{"compound": "PtCo5Al6 intermetallic", "space_group": "Cmmm", "method": "r2SCAN", "remark": "doubtful", "min. optical phonon freq. at Γ (imag. as negative) [1/cm]": 124.4}
{"compound": "Pb2ZnS2Se", "space_group": "Cmc21", "method": "MACE-MPA-0 (machine-learned potential)", "min. optical phonon freq. at Γ (imag. as negative) [1/cm]": 35.52}
{"compound": "magnesium lithium phosphide MgLi4P2", "space_group": "P42/mnm", "method": "MACE-MPA-0 (machine-learned potential)", "min. optical phonon freq. at Γ (imag. as negative) [1/cm]": -94.39}
{"compound": "CH4N2O", "space_group": "P21212", "system": "at 0.5 GPa", "method": "rVV10", "min. optical phonon freq. at Γ (imag. as negative) [1/cm]": 103.6}